Computed values

Formula & Symmetry & Theory & E$_f$ [eV per atom] \\
\hline
Cs$_2$C$_3$O$_7$ & P2$_1$, #4 & r²SCAN & -1.57 \\
FeMn$_3$GeAs & Pmm2, #25 & r²SCAN & -0.27 \\
BiB$_2$AsO$_6$ & C2, #5 & HSE & -1.82 \\
SrGeO3 & Cmcm & HSE & -2.33 \\
cadmium pyroborate & Pc, #7 & r2SCANh & -2.06 \\
Cs$_2$B$_3$F$_{11}$ & C2, #5 & GGA-PBEsol & -2.98 \\
VFe$_2$Sb$_3$O$_{12}$ & I4$_1$md, #109 & r2SCAN+U & -1.83 \\
EuSeO$_3$ & P2$_1$/m, #11 & r²SCAN & -1.99 \\
TlIF$_6$ & R3, #146 & r²SCAN & -1.73 \\
ZrGa$_2$Br$_6$ & P-3, #147 & r2SCAN+rVV10 & -1.12 \\
U$_2$Tl$_2$O$_7$ & C2/m, #12 & r²SCAN & -2.64 \\
AlBeFe$_2$Mn$_4$ & Pmm2, #25 & r2SCAN+rVV10 & -0.07 \\
CaNiSi3 & I4mm & r²SCAN & -0.49 \\
OsLiSi & P4/nmm, #129 & r²SCAN & -0.19 \\
V2SbO6 & P42/mnm & r2SCAN+U & -2.22 \\
Bi$_2$B$_2$O$_3$Te$_3$ & P321, #150 & r2SCAN+rVV10 & -1.38 \\
HgAgOBr & P2$_1$/c, #14 & r2SCAN+rVV10 & -0.39 \\
ZrMn4P2 & P4/nmm & r²SCAN & -0.65 \\
GdTiMoN4 & Cmc21 & r²SCAN & -1.27 \\
Cs$_2$GeI$_2$Br$_4$ & I4/mmm, #139 & r²SCAN & -1.17 \\
NbLiN$_2$ & P6$_3$/mmc, #194 & r2SCAN+rVV10 & -1.11 \\
ordered K$_{0.2}$Li$_{0.8}$I & I-4, #82 & r²SCAN & -1.42 \\
ThBaAt$_6$ & R3, #146 & r²SCAN & -1.36 \\
CoNi14In7 & Amm2 & GGA-PBEsol & -0.10 \\